Within r2SCAN ΔSCF on HSE06 geometries, an N atom (bonded to 3 Si at 1.71 to 1.80 Å; 0.0 Å from the defect's centre; 3.2 Å into the amorphous Si3N4 from the interface at the Ga face (0001) of GaN) at an N dangling bond (backed by two Si) (charge -1; 3.2 Å into the amorphous Si3N4 from the interface at the Ga face (0001) of GaN) in a stack of Si₃N₄ on polar GaN surfaces (remark: atoms' shifts narrowly missed their lab check; one small model of the interface; the defect has rebonded away from its first site; includes this model's interface dipole) is found to have a core-level N 1s binding-energy shift (relative to the mean line inside the GaN without the defect) of -0.65 eV.
a 3-atom Co cluster on α-cristobalite SiO₂(101) at 4.9 Cl nm⁻² (adsorption only, no surface reaction) was studied in r2SCAN+rVV10 (remark: this method missed its lab check; may include a change of the surface itself; rests on an intact structure that is metastable against reacting with the surface; the flat form may be barely stable, or a saddle), where its energy of the heaped or upright form less the flat-lying form equals -0.24 eV.
a bilayer of boron phosphide on WSSe (Se-W-S from the bottom) sliding from AbA Bc to AbA Ca stacking (sites lettered from the bottom, anions in capitals, strained to a common lattice) was studied in optB86b-vdW (remark: not checked against measurements; only one of the two stackings is stable, so it can't switch), where its change in the electrostatic potential step (vacuum above minus below) equals -10.5 mV and its switchable 2D polarization (half the magnitude of the change in the vertical dipole per area) equals 0.046 pC/m.
Within rev-vdW-DF2, Cu_6 on clean monoclinic WO₃(001) (adsorption only, no surface reaction) (remark: the same calculation in r2SCAN+rVV10 missed its lab check; the flat form isn't level) is found to have an energy of the heaped or upright form less the flat-lying form of -0.68 eV.
RuCp2 adsorbed on Ge(100)-(2×1), with one SH and one H on each dimer, and every SH on the same side of the row (coverage 0.78 per nm², intact) was studied in r2SCAN+rVV10, where its net Bader charge on the adsorbate equals 0.04 e and its vacuum level shift on adsorption equals -0.42 eV.
Within rev-vdW-DF2, the reaction WF6* + Al* → WF5* + AlF* on W(110) (remark: this method missed its lab check; an adsorbed state has a lower form, perhaps behind a barrier; the saddle is only one stage's, and another may be higher; DFT didn't follow the whole path) is found to have an activation barrier from the separately adsorbed reactants of 0.24 eV.
An ordered monolayer of the sulfonic acid C4H10O3S (R-SO3H → RSO3* + H*, R = butyl, H* on a surface anion) on bare AlN(10-10) (4.32 molecules per nm², 2 per cell) was studied in optB88-vdW on rev-vdW-DF2 geometries (remark: this kind of calculation missed its lab check; such changes were mostly too negative), where its change in work function on coating (the step in the vacuum level, with no band bending) equals -0.24 eV.
Cleavage through a sheet of Fe on Ti sites in the (100) plane of TiN [Fm3̄m] (Fe coverage 2.79 nm⁻², i.e. 1 per 4 surface primitive cells, neutral supercell, 2.12 Å interplanar spacing at the cut, both fracture faces terminated by Ti and N) was studied in r2SCAN, where its rigid separation energy (at a rigid opening of 2.2 Å) equals 3.274 J/m² and its rigid separation energy (rigidly separated, far apart) equals 3.538 J/m².
Within r2SCAN+rVV10, the band of the rock of CH3 bonded to Si (mixed with the antisymmetric Si-C stretch of CH3 bonded to Si; the 3rd highest in wavenumber of 3 such; 2 modes per cell) at the reacting site after the step SiMe3(NMe2) → SiMe3* + NMe2* on clean Ag(111) surface (in-plane cell area of 1.2 nm²) (remark: such values missed their lab check in r2SCAN+rVV10; the product may have lower forms) is found to have a harmonic wavenumber (intensity-weighted mean) of 677 cm-1 and a harmonic wavenumber with D in place of H of 517 cm-1.
Within r2SCAN on r2SCAN+rVV10 geometries, a Cl atom (bonded to H, and to Ti of the surface; donating an H bond to O) of intact adsorbed HCl on bare anatase TiO2(101) (coverage 0.86 per nm²) is found to have a Bader charge of Cl (ground state) of -0.43 e, a Bader charge of Cl (with the core hole, counting its charge) of 0.20 e and an adsorbate's gain of Bader electrons with the core hole (which overstates the charge transfer) of 0.20.
Within HSE06-D3(BJ)//r2SCAN+rVV10, the reaction C(CH3)3* → H* + CH2C(CH3)2(g) (β-hydride elimination; the group's β H atom goes to a surface As atom that is two bonds from its site) at the two atoms of one dimer (As-C(CH3)3 and bare As) on otherwise clean GaAs(001)-c(4×4)β (dimer located midway along its block, lateral cell area 1.28 nm²) (remark: not checked against measurements; other bonds change too) is found to have a reaction energy (to the separated products) of 1.30 eV, a reaction energy (to the adsorbed products, before desorption) of 0.84 eV and a desorption energy of the gaseous product of 0.46 eV.
Within r2SCAN, an O atom (bonded to 4 Zn; 2.41 Å from the defect) at an O vacancy (charge 0; the missing O was bonded to 1 Ga and 3 Zn; nearest metals Ga at 1.5 Å, Zn at 1.6 Å, Zn at 2.7 Å, Zn at 2.8 Å and Zn at 3.1 Å) in amorphous ternary oxide containing gallium and zinc in a mole ratio of 1 to 5 (remark: such values missed their lab check; a learned potential made the glass) is found to have a quadrupole coupling C_Q of ¹⁷O of -3.19 MHz and a field-gradient asymmetry η of 0.75.
Within HSE06 on r2SCAN+rVV10 geometries, antipolar o-Hf₀.₅Zr₀.₅O₂ (Pbca) with 6.25% Er cation substitution compensated by 1.56% vacancies on the O sublattice (epitaxially strained to the (001) plane of the polar phase at +2% biaxial strain, in its own lowest-energy orientation, single Hf₁₅Zr₁₅Er₂O₆₃ SQS) (remark: not checked against measurements; 4f levels left out) is found to have a calculated band gap (counting any defect levels) of 5.1 eV.
Within RPBE on r2SCAN+rVV10 geometries, a ferroelectric o-phase (Pca21) Hf₀.₅Zr₀.₅O₂ (001) layer between two grounded Ti-terminated TiN (111) contacts (8 cation planes thick, ordered alloy, rock-salt TiN strained to fit the film, abrupt single-domain model, polarization counted from cubic fluorite, with 1/2 O removed and 1/2 N added for each outermost cation at its top interface, polarized away from the top interface) (remark: the same calculation in HSE06 missed its lab check; the film became distorted at an interface) is found to have an electron barrier (interface that the polarization points away from) of 1.01 eV, an electron barrier (interface that the polarization points toward) of 0.34 eV, a hole barrier (interface that the polarization points away from) of 3.11 eV and a hole barrier (interface that the polarization points toward) of 3.78 eV.
Within rev-vdW-DF2, HCOOH(ads) → CHOH(ads) + O(ads) on Ir(211) at a CH₂CHCH₂ precoverage of 1.8 nm⁻² (in-plane cell area 1.09 nm²) (remark: not checked against measurements) is found to have a reaction energy (each species adsorbed separately) of -0.50 eV.
Cu on Zr's site in monoclinic ZrO2 [P21/c] (net spin 0 μB at charge -1 and 1 μB at charge -2) was studied in HSE06 (remark: the spin is unsure; the host also self-traps holes; such barriers missed their lab check, and real ones can be far lower), where its classical capture barrier from the configuration-coordinate curves (hole capture at charge -2) equals 0.03 eV and its Marcus capture barrier (hole capture at charge -2) equals 0.02 eV.
the reaction H2* → 2 H* on Rh(111) precovered with 7.9 NH per nm² (1.01 nm² cell) was studied in optB88-vdW//rev-vdW-DF2 (remark: the same calculation in rev-vdW-DF2 missed its lab check on clean surfaces' barriers; the layer rearranges into a higher form than its reference, and a lower one may exist; it binds differently on the clean surface), where its energy of the transition state less that on the clean surface, both relative to the gas equals 0.71 eV.
Within r2SCAN, the near-interfacial P_Si defect with H incorporated in Si₄O₅N₂-on-Si(001) (at a depth of 1.0 Å in the Si from interface 1) (remark: one site in one model; a metastable level in HSE06; the same calculation in HSE06 missed its lab check) is found to have a transition level above valence band of Si (+2/+1) of 0.07 eV.
Within r2SCAN, the hydrogen–hydrogen complex (Hᵢ–Hᵢ) in fluorite CaF₂ (charge 0, D3d symmetry, local vibrational mode: the 2nd highest of 3, mainly a rattling of the whole H2 molecule, 2-fold degenerate) is found to have an isotope shift of the harmonic wavenumber (D in place of H at both of the defect's H) of -197.1 cm-1 and a harmonic H/D wavenumber ratio (D in place of H at both of the defect's H) of 1.376.
monoclinic (P21/c) HfO2 with Al on 9.38% of the cation sites and P on 9.38% of the cation sites (stress-free, one quasi-random Hf26Al3P3O64 cell) was studied in r2SCAN, where its mean static permittivity (at fixed strain) equals 17.4, its lowest principal static permittivity (at fixed strain) equals 14.5, its middle principal static permittivity (at fixed strain) equals 16.5 and its highest principal static permittivity (at fixed strain) equals 21.2.
Within LC-ωPBE-D3(BJ)/SMD//B3LYP-D4, hydrolysis of SiH₂(OH)–GeH₃ (a cluster mimicking SiGe) at the Si–Ge bond promoted by NH₃(aq) (3 extra explicit H2O, [etchant] = 1 M, associative pathway) (remark: this method missed its lab check; ωB97M-V's barriers for Ge and SiGe are far above those from measured etch rates) is found to have a Gibbs energy barrier at 25 °C (largest rise from the reactants or any minimum reached first) of 59.1 kJ/mol and a log10 of the Eyring rate per bond in s⁻¹ (25 °C, 1 mol/L of etchant) of 2.4.
the product complex (PC) for the ligand exchange In(CH₃)Cl₂(g) + Al(CH₃)₃(g) → In(CH₃)₂Cl(g) + Al(CH₃)₂Cl(g) (S = 0) was studied in ωB97X-D3(BJ), where its In-Cl distance (bond that the reaction breaks) equals 2.57 Å, its In-Cl Mayer bond order (bond that the reaction breaks) equals 0.43, its Al-C distance (bond that the reaction breaks) equals 4.19 Å, its Al-C Mayer bond order (bond that the reaction breaks) equals 0.00, its In-C distance (bond that the reaction forms) equals 2.12 Å and its In-C Mayer bond order (bond that the reaction forms) equals 1.09.
P on Pt's site at the 1/2⟨110⟩ 60° dislocation in Pt [Fm3̄m] (b = 1/2⟨110⟩, line direction ⟨110⟩, slip plane (111), defect spacing of 8.3 Å along the line) was studied in RPBE on PBEsol geometries (remark: the same calculation in r2SCAN missed its lab check in other metals), where its binding energy to the dislocation (positive if they attract) equals 1.51 eV.
Ge on Ga's site with added H near the interface of SiO2 on the polar faces of GaN (interface 1 (SiO₂ on Ga-polar GaN(0001)), 3.2 Å into the GaN) was studied in HSE06 (remark: one site in one model; this method missed its lab check), where its isotropic Ga-69 hyperfine coupling of the atom with the most spin (charge state +1) equals 4079.3 MHz.
Within r2SCAN+rVV10, Y/W-codoped Hf₀.₅Zr₀.₅O₂ in the antipolar Pbca phase, 6.25 cation% Y and 3.12 cation% W (σ = 0, single SQS configuration, Zr₁₅Hf₁₄Y₂WO₆₄) (remark: not checked against measurements) is found to have a shortest edge of the pseudocubic cell of 5.026 Å, a middle edge of the pseudocubic cell of 5.080 Å and a longest edge of the pseudocubic cell of 5.247 Å.
Within rev-vdW-DF2//r2SCAN+rVV10, the etch step SOCl2(g) → Cl (on 1 Si) + SOCl (on 1 Ge) (SOCl2 breaking its S-Cl bond) on bare Si0.5Ge0.5(100), with buckled dimers (p(2×2)) (1.22 nm² cell) (remark: not checked against measurements; one random arrangement of the alloy) is found to have an adsorption energy before reaction (negative if bound) of -1.00 eV and a reaction energy (from the separated reactants to the product) of -2.80 eV.
Within CCSD(T)//ωB97X-D3(BJ), the gas-phase dissociation SePhCl → SePh + Cl (remark: not checked against measurements) is found to have a bond dissociation energy at 0 K of 2.47 eV.
Within RPBE on rescaled r2SCAN geometries, a free-standing 0.43 nm diameter [110] nanowire of HfN [Fm3̄m] (4 atoms per unit cell, composition Hf₂N₂, T = 300 K, transport along the wire axis) (remark: not checked against measurements; gapped, so only thermal carriers conduct and the value is very unsure) is found to have a ballistic conductance of 0.0017 G₀, a ballistic conductance per cross-sectional area of 0.0009 ×10¹⁵ S/m², a ratio to the bulk's ballistic conductance per area of 0.0008 and a ratio to the bulk's conductivity (at the same constant relaxation time) of 0.0001.
The reaction Si-O + HF → Si-F + H-O of one molecule with one Si-O bond in Y₂Si₂O₇ glass (a single Si–O bond of 1.64 Å picked for a low-lying TS, where the attacked Si has 4 O neighbours and the leaving O has 1 Si and 2 Y, inclined at 106° and 147° to the bond, in the reacted structure) was studied in r2SCAN+rVV10 (remark: a learned potential made the glass; other bonds change too; the molecule splits at another bond first), where its distance from the attacked Si to the leaving O equals 2.81 Å, its distance from the attacked Si to the molecule's F equals 1.64 Å, its distance from the molecule's F to the transferred H equals 3.37 Å and its distance from the leaving O to the transferred H equals 0.98 Å.
Within RPBE//rev-vdW-DF2, IrF₆* on Si-terminated IrSi(011) (b < a < c) at a preadsorbed H coverage of 10.2 nm⁻² (in-plane cell area 1.57 nm²) (remark: the same calculation in rev-vdW-DF2 missed its lab check on clean surfaces) is found to have an adsorption energy (negative if bound) of -2.83 eV.
Within DD-PBE0 on HSE06 geometries, Ge on Al's site next to Si on Al's site in alpha-Al2O3 [R-3c] (charge -1, spin 1/2, about C3 symmetry, nucleus: Si with 6 O at 1.77 to 1.87 Å, part of the defect, 3.29 Å from the atom with the most spin) (remark: this charge is never the stable one) is found to have a net spin on the atom (in its Voronoi cell) of -0.001 electrons.
the gas-phase dissociation B(CH2SiMe3)Cl2 → B(CH2SiMe3)Cl + Cl was studied in CCSD(T)//ωB97X-D3(BJ) (remark: not checked against measurements), where its bond dissociation energy at 0 K equals 5.20 eV.